Calculated properties

r²SCAN-D4//ωB97X-D3(BJ) gives the gas-phase silylation MoHCp(CO)3 + SiH4 → MoH(SiH3)(CO)3 + CpH (remark: not checked against measurements; a species has a lower, rearranged form; an atom bridges the metal and another atom in the product) a reaction enthalpy ΔH<sub>r</sub> (298 K) of 247.3 kJ mol⁻¹.